DFT results

With HSE06 + spin-orbit coupling, we obtain for free holes in CdIn₄P₄Se in R3m, #160 a highest power factor over relaxation time (900 K) of 35 ×10¹⁰ W/(m K² s). Calculations on holes in Na2Se2 in P63/mmc with HSE06 + spin-orbit coupling yield a highest power factor over relaxation time (with a coefficient of at least 100 microvolt per K, 300 K) of 9.9 ×10¹⁰ W/(m K² s). With HSE06 + spin-orbit coupling, we obtain for electrons in TeSe2 in R-3m a highest power factor over relaxation time (300 K) of 3.4 ×10¹⁰ W/(m K² s) and a highest power factor over relaxation time (600 K) of 15 ×10¹⁰ W/(m K² s). Calculations on free holes in Ag₂HgSnSe₂S₂ in Fmm2, #42 with HSE06 + spin-orbit coupling yield a highest power factor over relaxation time (300 K) of 16 ×10¹⁰ W/(m K² s), a highest power factor over relaxation time (600 K) of 42 ×10¹⁰ W/(m K² s) and a highest power factor over relaxation time (900 K) of 66 ×10¹⁰ W/(m K² s). Calculations on electrons in Al5C3N in P63mc with HSE06 + spin-orbit coupling yield a highest power factor over relaxation time (300 K) of 9.9 ×10¹⁰ W/(m K² s), a highest power factor over relaxation time (600 K) of 28 ×10¹⁰ W/(m K² s) and a highest power factor over relaxation time (900 K) of 45 ×10¹⁰ W/(m K² s). With HSE06 + spin-orbit coupling, we obtain for free carriers (electrons) in Au₃SnP₇ in P2₁/m, #11 a highest power factor over relaxation time (600 K) of 19 ×10¹⁰ W/(m K² s) and a highest power factor over relaxation time (900 K) of 34 ×10¹⁰ W/(m K² s). Calculations on free holes in ordered CaTe₀.₈S₀.₂ in Immm, #71 with r2SCAN + spin-orbit coupling yield a highest power factor over relaxation time (with a coefficient of at least 100 microvolt per K, 600 K) of 9.3 ×10¹⁰ W/(m K² s). With HSE06 + spin-orbit coupling, we obtain for free holes in Sr₃ZnTa₂O₉ in P-3m1, #164 a highest power factor over relaxation time (300 K) of 55 ×10¹⁰ W/(m K² s), a highest power factor over relaxation time (600 K) of 97 ×10¹⁰ W/(m K² s) and a highest power factor over relaxation time (900 K) of 110 ×10¹⁰ W/(m K² s). Calculations on free holes in Y₂GeO₅ in C2/c, #15 with r2SCAN + spin-orbit coupling yield a highest power factor over relaxation time (600 K) of 11 ×10¹⁰ W/(m K² s) and a highest power factor over relaxation time (900 K) of 12 ×10¹⁰ W/(m K² s). With HSE06 + spin-orbit coupling, we obtain for free carriers (electrons) in Bi₁₀Mo₃O₂₄ in C2, #5 a highest power factor over relaxation time (900 K) of 8.4 ×10¹⁰ W/(m K² s). Calculations on free carriers (electrons) in elpasolite K₂NaScF₆ in Fm-3m, #225 with HSE06 + spin-orbit coupling yield a highest power factor over relaxation time (600 K) of 8.9 ×10¹⁰ W/(m K² s) and a highest power factor over relaxation time (900 K) of 14 ×10¹⁰ W/(m K² s). With r2SCAN + spin-orbit coupling, we obtain for free holes in HfS₂ in P6₃/mmc, #194 (remark: The undoped crystal's own electrons and holes change the coefficient by 10 μV/K or more up to 10¹⁸ per cm³ at 900 K, and the second set's often at heavier doping and lower temperature too. Those values hang on the gap, and on giving electrons and holes the same relaxation time. r2SCAN usually makes a gap too narrow. HSE06 gives these bands a gap of 1.82 eV) a highest power factor over relaxation time (900 K) of 80 ×10¹⁰ W/(m K² s). With HSE06 + spin-orbit coupling, we obtain for holes in SrBi6V4O20 in P-1 a highest power factor over relaxation time (900 K) of 9.1 ×10¹⁰ W/(m K² s). With r2SCAN + spin-orbit coupling, we obtain for holes in Al2Mo3O12 in Pbcn a highest power factor over relaxation time (600 K) of 9.6 ×10¹⁰ W/(m K² s) and a highest power factor over relaxation time (900 K) of 11 ×10¹⁰ W/(m K² s). Calculations on free carriers (electrons) in SrB₁₂H₁₂ in P31c, #159 with r2SCAN + spin-orbit coupling yield a highest power factor over relaxation time (300 K) of 11 ×10¹⁰ W/(m K² s). Calculations on free carriers (electrons) in ordered Ba₁.₅Sr₀.₅Sn in Ibam, #72 with r2SCAN + spin-orbit coupling (remark: The undoped crystal's own electrons and holes change the coefficient by 10 μV/K or more up to 10¹⁸ per cm³ at 300 K, up to 10¹⁹ at 600 K and up to 10²⁰ at 900 K, and the second set's often at heavier doping and lower temperature too. Those values, of which some even have their sign reversed, hang on the gap, and on giving electrons and holes the same relaxation time. r2SCAN usually makes a gap too narrow) yield a highest power factor over relaxation time (300 K) of 21 ×10¹⁰ W/(m K² s), a highest power factor over relaxation time (600 K) of 37 ×10¹⁰ W/(m K² s) and a highest power factor over relaxation time (900 K) of 45 ×10¹⁰ W/(m K² s). With HSE06 + spin-orbit coupling, we obtain for holes in α-SrSiO3 in C2/c (remark: The holes are so heavy that they may hop rather than move in bands, which the calculation assumes) a highest power factor over relaxation time (300 K) of 9.1 ×10¹⁰ W/(m K² s). With HSE06 + spin-orbit coupling, we obtain for free holes in ScGaS₃ in Pnma, #62 a highest power factor over relaxation time (300 K) of 13 ×10¹⁰ W/(m K² s). Calculations on free holes in Bi₆GeTe₁₀ in R-3m, #166 with HSE06 + spin-orbit coupling yield a highest power factor over relaxation time (300 K) of 12 ×10¹⁰ W/(m K² s). With HSE06 + spin-orbit coupling, we obtain for free carriers (electrons) in LaCuOSe in P4/nmm, #129 a highest power factor over relaxation time (with a coefficient of at least 100 microvolt per K, 600 K) of 22 ×10¹⁰ W/(m K² s). Calculations on free carriers (electrons) in ordered Mg₀.₂Zn₀.₈Te in P3m1, #156 with HSE06 + spin-orbit coupling yield a highest power factor over relaxation time (300 K) of 5.5 ×10¹⁰ W/(m K² s), a highest power factor over relaxation time (600 K) of 24 ×10¹⁰ W/(m K² s) and a highest power factor over relaxation time (900 K) of 56 ×10¹⁰ W/(m K² s). Calculations on free carriers (electrons) in Ni₂W(CN)₈ in I4/mcm, #140 with r2SCAN + spin-orbit coupling (remark: The undoped crystal's own electrons and holes change the coefficient by 10 μV/K or more up to 10¹⁸ per cm³ at 900 K, and the second set's often at heavier doping and lower temperature too. Those values hang on the gap, and on giving electrons and holes the same relaxation time. r2SCAN usually makes a gap too narrow) yield a highest power factor over relaxation time (600 K) of 6.2 ×10¹⁰ W/(m K² s) and a highest power factor over relaxation time (900 K) of 5.8 ×10¹⁰ W/(m K² s). With HSE06 + spin-orbit coupling, we obtain for electrons in YAsTe in Pnma a highest power factor over relaxation time (300 K) of 7.5 ×10¹⁰ W/(m K² s), a highest power factor over relaxation time (600 K) of 21 ×10¹⁰ W/(m K² s) and a highest power factor over relaxation time (900 K) of 38 ×10¹⁰ W/(m K² s). With HSE06 + spin-orbit coupling, we obtain for free carriers (electrons) in Y₂Ti₄O₁₁ in C2/c, #15 (remark: The electrons are so heavy that they may hop rather than move in bands, which the calculation assumes) a highest power factor over relaxation time (300 K) of 6.5 ×10¹⁰ W/(m K² s), a highest power factor over relaxation time (600 K) of 7.5 ×10¹⁰ W/(m K² s) and a highest power factor over relaxation time (900 K) of 8.0 ×10¹⁰ W/(m K² s). With r2SCAN + spin-orbit coupling, we obtain for free carriers (electrons) in ordered ZnSe₀.₂S₀.₈ in P3m1, #156 a highest power factor over relaxation time (300 K) of 1.7 ×10¹⁰ W/(m K² s), a highest power factor over relaxation time (600 K) of 4.2 ×10¹⁰ W/(m K² s) and a highest power factor over relaxation time (900 K) of 7.7 ×10¹⁰ W/(m K² s). With r2SCAN + spin-orbit coupling, we obtain for free holes in YAlTeO₆ in P-31c, #163 a highest power factor over relaxation time (300 K) of 22 ×10¹⁰ W/(m K² s), a highest power factor over relaxation time (600 K) of 30 ×10¹⁰ W/(m K² s) and a highest power factor over relaxation time (900 K) of 32 ×10¹⁰ W/(m K² s). With r2SCAN + spin-orbit coupling, we obtain for free holes in ordered Sn₀.₈Ge₀.₂Te₀.₈Se₀.₂ in R3m, #160 (remark: The undoped crystal's own electrons and holes change the coefficient by 10 μV/K or more up to 10¹⁸ per cm³ at 300 K, up to 10¹⁹ at 600 K and up to 10²⁰ at 900 K, and the second set's often at heavier doping and lower temperature too. Those values, of which some even have their sign reversed, hang on the gap, and on giving electrons and holes the same relaxation time. r2SCAN usually makes a gap too narrow. HSE06 gives these bands a gap of 0.17 eV) a highest power factor over relaxation time (with a coefficient of at least 100 microvolt per K, 300 K) of 2.4 ×10¹⁰ W/(m K² s) and a highest power factor over relaxation time (with a coefficient of at least 100 microvolt per K, 600 K) of 46 ×10¹⁰ W/(m K² s). Calculations on free carriers (electrons) in SbAsTeSe₂ in R3m, #160 with r2SCAN + spin-orbit coupling (remark: The undoped crystal's own electrons and holes change the coefficient by 10 μV/K or more up to 10¹⁹ per cm³ at 600 K and up to 10¹⁹ at 900 K, and the second set's often at heavier doping and lower temperature too. Those values hang on the gap, and on giving electrons and holes the same relaxation time. r2SCAN usually makes a gap too narrow. HSE06 gives these bands a gap of 0.32 eV) yield a highest power factor over relaxation time (300 K) of 14 ×10¹⁰ W/(m K² s), a highest power factor over relaxation time (600 K) of 50 ×10¹⁰ W/(m K² s) and a highest power factor over relaxation time (900 K) of 94 ×10¹⁰ W/(m K² s). With HSE06 + spin-orbit coupling, we obtain for free holes in Ba₄P₂O in Cmce, #64 a highest power factor over relaxation time (600 K) of 28 ×10¹⁰ W/(m K² s) and a highest power factor over relaxation time (900 K) of 37 ×10¹⁰ W/(m K² s). With r2SCAN + spin-orbit coupling, we obtain for free carriers (electrons) in La₂Ti₂O₅Se₂ in C2/m, #12 (remark: The undoped crystal's own electrons and holes change the coefficient by 10 μV/K or more up to 10¹⁹ per cm³ at 900 K, and the second set's often at heavier doping and lower temperature too. Those values hang on the gap, and on giving electrons and holes the same relaxation time. r2SCAN usually makes a gap too narrow. HSE06 gives these bands a gap of 1.50 eV) a highest power factor over relaxation time (600 K) of 16 ×10¹⁰ W/(m K² s). Calculations on free carriers (electrons) in Sr₂CuZn₂P₃ in P6₃/mmc, #194 with r2SCAN + spin-orbit coupling (remark: The undoped crystal's own electrons and holes change the coefficient by 10 μV/K or more up to 10¹⁹ per cm³ at 600 K and up to 10²⁰ at 900 K, and the second set's often at heavier doping and lower temperature too. Those values, of which some even have their sign reversed, hang on the gap, and on giving electrons and holes the same relaxation time. r2SCAN usually makes a gap too narrow. HSE06 gives these bands a gap of 0.81 eV) yield a highest power factor over relaxation time (with a coefficient of at least 100 microvolt per K, 300 K) of 16 ×10¹⁰ W/(m K² s). Calculations on free carriers (electrons) in Sr₃AlSb₃ in Cmce, #64 with HSE06 + spin-orbit coupling yield a highest power factor over relaxation time (300 K) of 4.4 ×10¹⁰ W/(m K² s).